1. YCuTeS in Cm: MS-PBEl volume 24.2 Å³ per atom
2. ordered ZrTa0.5Nb2.5O6 in P1: DFT-PBEsol volume 13.8 Å³ per atom
3. CuH2N in P-42_1m: HSE06+D3(BJ) (remark: doubtful: it relaxed to a cell whose proportions differ from the given one's by over 8%) volume 7.2 Å³ per atom
4. ScNi2P2 in P-3m1: vdW-DF3-opt2 volume 14.3 Å³ per atom